First-principles data

| Crystal | Symmetry | System | Functional | Remark | Result | lab value |
|---|---|---|---|---|---|---|
| InNi3 | I4/mmm, tetragonal | - | PET-OMat-S (machine-learned potential) | - | shear modulus (Hill average) 52.54 GPa; Young's modulus (Hill average) 141.7 GPa; elastic constant C11 204.8 GPa; elastic constant C12 119.9 GPa; elastic constant C13 141.8 GPa; elastic constant C33 187.3 GPa | - |
| NiLa2P2 | I4/mmm, tetragonal | -1.5% (100) biaxial strain | r²SCAN-L | - | density of states within about 0.2 eV of the Fermi level 0.280 states/eV per atom; energy relative to the unstrained cell 5.704 meV/atom; mean in-plane stress, positive in tension -2.122 GPa | - |
| Au5Ti | Cmmm, orthorhombic | 20 GPa | HSE06 | - | lowest optical phonon at the zone centre (negative if imaginary) 74.95 cm⁻¹ | - |
| WTiCrN3 | P3m1, trigonal | - | PBEsol | without LO-TO splitting | highest zone-center phonon frequency 645 cm-1 | - |
| SrOs2O6 | P-31m | - | LDA | - | formation energy -1.88 eV/atom | - |
| MoZnN2 | P63/mmc, hexagonal | +0.75% (10-10) biaxial strain | TM | - | energy relative to the unstrained cell 1.683 meV/atom; mean in-plane stress, positive in tension 3.812 GPa | - |
| In2B2N2SbAs | Cm, monoclinic | - | PET-OMat-S (machine-learned potential) | - | lowest optical phonon at the zone centre (negative if imaginary) 78.22 cm⁻¹ | - |
| Al5Co4Ru | P4/mmm, tetragonal | - | optB88-vdW | - | density of states within about 0.2 eV of the Fermi level 0.374 states/eV per atom | - |
| Al3Fe2Ca | P4/mmm, tetragonal | - | HSE06 | - | transverse speed of sound in a polycrystal 3.491 km/s; elastic Debye temperature 450.7 K | - |
| PbSe | P63mc, hexagonal | - | TPSS | doubtful: it includes the strain energy of another functional's geometry | formation energy -0.34 eV/atom | PbSe (Fm-3m): formation enthalpy -98.5 kJ/mol (298.15 K, mean of electrochemical cell and calorimetry values) |
| SnNiF6 | R-3, rhombohedral | -3% uniaxial deformation along [0001] | vdW-DF-C09 | doubtful: it relaxed to a cell whose proportions differ from the given one's by over 8%; without LO-TO splitting | highest zone-center phonon frequency 541 cm-1 | - |
| BaSr2CaPd | P4/mmm | - | PBEsol | doubtful | Drude plasma energy (mean over directions) 2.633 eV; Drude plasma energy (in the basal plane) 2.490 eV; Drude plasma energy (along c) 2.899 eV | - |
| Pt4Si | I4/m, tetragonal | - | LDA | - | formation energy -0.24 eV/atom | - |
| Sn3HfS3Se5 | P3m1, trigonal | - | r²SCAN+rVV10 | - | formation energy -0.79 eV/atom | - |
| GaAlAgKS4 | I-4, tetragonal | - | r2SCAN | - | formation energy -0.95 eV/atom | - |
| TiTaSb | P4/nmm, tetragonal | - | r2SCAN | - | volume 18.8 Å³/atom | - |
| Al4ScN5 | I4/m, tetragonal | - | HSE06 | without LO-TO splitting | highest zone-center phonon frequency 753 cm-1 | - |
| MoFr2OI5 | I4mm, tetragonal | -4.5% uniaxial deformation along [110] | HSE06 | not the ground state | net magnetic moment 0.11 μB/atom | - |
| TaScLu5O12 | P1, triclinic | - | PBEsol | doubtful: the average over energy may be far from the value at the Fermi level itself, and can even change the other way | density of states within about 0.4 eV of the Fermi level 0.522 states/eV per atom | - |
| Sc2CuAgSn2S6 | Cm | +2% uniaxial strain along [100] | PET-OMAD-S (machine-learned potential) | - | energy relative to the unstrained cell 1.053 meV/atom; uniaxial stress, positive in tension 0.840 GPa | - |
| SnRh | P63/mmc, hexagonal | - | SCAN | - | density of states within about 0.2 eV of the Fermi level 0.363 states/eV per atom; mean Fermi velocity 8.008 10⁵ m/s | - |
| Au3NbMg2 | P4/mmm, tetragonal | - | r2SCAN | - | calculated band gap 0.00 eV | - |
| Ca10CuAg | I4/mmm | -1.2% biaxial strain in the (110) plane | HISS | - | volume 37.4 Å³/atom | - |
| InCuSSe | Cc, monoclinic | - | r2SCAN | - | volume 22.8 Å³/atom | - |